Computed values

At the DFT-PBE level, the (110) surface of Sc2GaAlN4 [P4/mmm] (4.3-Å-thick slab) shows an IP of 3.66 eV.
At the DFT-PBE level, the (100) surface of KAlF4 [I-4m2] (7.3-Å-thick slab) shows an IP of 9.07 eV.
At the HSE06+D3(BJ)-ATM level, the (11-20) surface of Mg3ZnO4 [R-3m] (4.5-Å-thick slab) shows an IP of 5.13 eV.
At the DFT (r2SCAN) level, the (11-20) surface of K4ZnAs2 [R-3m] (8.5 Å film) shows an IP of 2.93 eV.
At the PBEsol+D3(BJ) level, a (11-20) film of CsMgCl3 (about 7 Å thick (on the ordered crystal's own axes), with I for the outermost Cl) shows an IP of 5.99 eV.
At the SCAN level, the (010) surface of Ga2Al3P2As3 [Cm] (7.9-Å-thick slab) shows an IP of 5.63 eV.
According to PBE+D3, the (110) surface of chalcopyrite AgInSe2 [I-42d] (8.6-Å-thick slab) has an IP of 5.54 eV.
According to PBE+rVV10L, a sheet of brucite MgH2O2 [P-3m1] (3 layers) has an IP of 4.45 eV.
According to DFT (r2SCAN), the (100) surface of BaZnPF [P4/nmm] (6.3-Å-thick slab) has an IP of 3.85 eV.
At the HSE06@PBE level, the (001) surface of SnGeO4 [I41/a] (5.4 Å film) shows an IP of 9.10 eV.
According to PBEsol+D3, the (10-10) surface of wurtzite SiC (H-terminated 8.0 Å slab) has an IP of 4.96 eV.
According to HSE06@PBE, the (100) surface of ZrSi3O8 [Cmmm] (9.1 Å film) has an IP of 8.10 eV.
According to DFT-PBE, the (001) surface of monoclinic ZrO2 (5.3-Å-thick slab) has an IP of 7.04 eV.
At the HSE06+D3(BJ) level, the (001) surface of rutile MgF2 [P42/mnm] (10.7 Å film) shows an IP of 9.54 eV.
At the PBE0@PBE level, the (100) surface of Si3GeSn2 [I-4m2] (H-terminated 8.3 Å slab) shows an IP of 5.16 eV.
According to PBE+D3, the (110) surface of rock salt NaCl [Fm-3m] (10.0-Å-thick slab) has an IP of 6.22 eV. Experimentally, NaCl (Fm-3m) has an ionisation energy of 8.54 eV (photoelectric threshold).